DFT results

With LAK, we obtain for the neutral point defect Be_i in BeZn2S3 (No. 156) (vs. pure elements, 24 atoms/cell) (remark: doubtful: it includes the strain energy of another functional's geometry) a ΔE_f of 4.22 eV.

Calculations on the neutral point defect C_i in YNbSi4 (No. 38) (vs. pure elements, 30 atoms/cell) with GGA-PBEsol yield a ΔE_f of 2.76 eV.

Calculations on the neutral point defect W_Te (site 3 of 4) in ordered W0.75Mo0.25Te2 (No. 187) (vs. pure elements, 36 atoms/cell) with PET-OMat-S (machine-learned potential) (remark: doubtful: it includes the strain energy of another functional's geometry) yield a ΔE_f of 4.24 eV.

With SCC-DFTB (tight binding), we obtain for the neutral point defect V_Si (site 2 of 3) in open-framework elemental silicon (Si24) (vs. pure elements, 36 atoms/cell) (remark: doubtful) a ΔE_f of 4.62 eV.

Calculations on the neutral point defect V_Sb (site 3 of 3) in BiSbTe2 (No. 156) (vs. pure elements, 36 atoms/cell) with PBE+D3 (remark: doubtful: it includes the strain energy of another functional's geometry) yield a ΔE_f of 1.89 eV.

With GGA-PBE, we obtain for the neutral point defect Li_Mg in half-Heusler LiMgAs (vs. pure elements, 48 atoms/cell) a ΔE_f of 0.73 eV.

Calculations on the neutral point defect In_Sc (site 1 of 2) in Sc4In3N7 (No. 12) (vs. pure elements, 28 atoms/cell) with r²SCAN yield a ΔE_f of 4.51 eV.

With GGA-PBE, we obtain for the neutral point defect La_Ga in rhombohedral lanthanum gallium oxide (vs. pure elements, 30 atoms/cell) (remark: doubtful: it includes the strain energy of another functional's geometry) a ΔE_f of 1.19 eV.

Calculations on the neutral point defect V_W (site 2 of 2) in Ta3W4 (No. 146) (supercell size: 35 atoms, chemical potential limit: W-rich) with GGA-PBE yield a ΔE_f of 3.94 eV.

With PBE+D3(BJ), we obtain for the neutral point defect V_P in aluminium phosphide (AlP) (No. 119) (32-atom supercell at -2% equibiaxial strain parallel to (001), Al-rich growth conditions) (remark: doubtful: it includes the strain energy of another functional's geometry) a ΔE_f of 2.86 eV.

With r²SCAN, we obtain for the neutral point defect V_N in B1 zirconium mononitride (supercell size: 32 atoms, chemical potential limit: Zr-rich) a ΔE_f of -0.33 eV.

Calculations on a neutral Te-on-Sn antisite in SnSb2Te4 (R-3m) (28-atom cell, from the pure elements) with rev-vdW-DF2 yield a ΔE_f of 1.41 eV.

With LDA, we obtain for a neutral Sb vacancy (site 1 of 5) in Ga6AsSb5 (P3m1) (36-atom cell, from the pure elements) (remark: doubtful) a ΔE_f of 2.61 eV.

Calculations on the neutral point defect Si_Ge (site 2 of 9) in ordered Ge0.9Si0.1 (No. 8) (supercell size: 30 atoms, chemical potential limit: Si-rich) with LDA (remark: doubtful) yield a ΔE_f of 0.05 eV.

With GGA-PBE, we obtain for the neutral point defect Sb_As in ordered InAs0.8Sb0.2 (No. 82) (vs. pure elements, 30 atoms/cell) (remark: doubtful) a ΔE_f of 0.33 eV.

With vdW-DF-C09, we obtain for the neutral point defect Mo_Ta in TaMoSe2Te2 (No. 187) (vs. pure elements, 24 atoms/cell) (remark: doubtful: it includes the strain energy of another functional's geometry) a ΔE_f of -0.08 eV.

Calculations on the neutral point defect Zr_Ti in HfZrTiN3 (No. 156) (vs. pure elements, 24 atoms/cell) with LDA (remark: doubtful: it includes the strain energy of another functional's geometry) yield a ΔE_f of -0.01 eV.

With LDA, we obtain for the neutral point defect Li_i in zinc-blende germanium carbide (supercell size: 32 atoms, chemical potential limit: C-rich) (remark: doubtful: it includes the strain energy of another functional's geometry) a ΔE_f of 1.67 eV.

Calculations on the neutral point defect V_Cd (site 4 of 5) in ordered Cd0.5Zn0.5S0.2Te0.8 (No. 1) (vs. pure elements, 40 atoms/cell) with PBE+D3 (remark: doubtful: it includes the strain energy of another functional's geometry) yield a ΔE_f of 1.91 eV.

With LDA, we obtain for the neutral point defect Al_P in GaAl2PAs2 (No. 156) (vs. pure elements, 24 atoms/cell) (remark: doubtful: it includes the strain energy of another functional's geometry) a ΔE_f of 3.32 eV.

With GGA-PBE, we obtain for the neutral point defect V_Pt in half-Heusler TiPtGe (No. 216) (vs. pure elements, 24 atoms/cell) a ΔE_f of 3.15 eV.

With RPBE, we obtain for the neutral point defect V_Sr in SrTiGeO5 (No. 14) (vs. pure elements, 32 atoms/cell) (remark: doubtful: it includes the strain energy of another functional's geometry) a ΔE_f of 9.49 eV.

Calculations on a neutral Zr interstitial in Zr2N2S (P63/mmc) (40-atom cell, from the pure elements) with r²SCAN (remark: doubtful: it includes the strain energy of another functional's geometry) yield a ΔE_f of 5.03 eV.

With GGA-PBE, we obtain for the neutral point defect V_Sc in ScInAlN3 (No. 156) (vs. pure elements, 24 atoms/cell) (remark: doubtful: it includes the strain energy of another functional's geometry) a ΔE_f of 8.42 eV.